Simulation summary

We ran ωB97M-V//r2SCAN+rVV10 on the reaction [C2H6N]* + MoO2Cl2 → Cl* + [C2H6N]MoO2Cl at a full inhibitor layer of (dimethylamino)trimethylsilane (bound by SiMe3(NMe2) + F* → C2H6N* + SiC3H9F; 2.5 per nm²), less one molecule per cell, on amorphous HfO2 with 6.7 F per nm² (1.19 nm² cell) (remark: not checked against measurements; one patch of a glass that a learned potential made; other bonds change too; the slab has a lower form) and found that its reaction energy (from the separated reactants to the adsorbed products) is -2.25 eV and its reaction energy (from the separated reactants to the separated products) is -0.79 eV.